First-principles data

ωB97M-V/SMD//B3LYP-D4 run on intermediate state in Hf-O bond cleavage by HF(aq) in HfO2 modeled as the cluster Hf(OH)3-OHf(OH)3, 6 further explicit waters, etchant at 1 mol/L, a path on which the metal first binds the new group; at this point: with the bond whole and a new group other than water on the metal finished: Hf–O(leaving group) Wiberg bond index = 0.48, IAO-derived charge of the hafnium center = 1.78 e, leaving O atom charge (IAO) = -0.81 e, Wiberg bond index (WBI) for the new Hf-F bond = 0.67
ωB97M-V/SMD//B3LYP-D4 run on second transition state in the aqueous cleavage of the Hf-O bond of Hf(OH)3-OTi(OH)3 (a cluster model of doped or mixed HfO2) by HF2⁻, 3 further explicit waters, etchant at 1 mol/L, a path on which the metal first binds the new group; at this point: Hf-F forms finished: Hf–O(leaving group) Wiberg bond index = 0.61, Wiberg bond order of the Hf–F bond being formed = 0.13
ωB97M-V/SMD//B3LYP-D4 run on transition state 2 in the aqueous-phase scission of the Hf-O bond of Hf(OH)3-OHf(OH)3, a cluster model of HfO2, by the HF2⁻ anion accompanied by NH4⁺, 3 further explicit waters, etchant at 1 mol/L, its parts already together, a path on which the metal first binds the new group; at this point: Hf-F forms finished: Hf–O(leaving group) Wiberg bond index = 0.46, IAO-derived charge of the hafnium center = 1.75 e, leaving O atom charge (IAO) = -0.83 e, Wiberg bond order of the Hf–F bond being formed = 0.11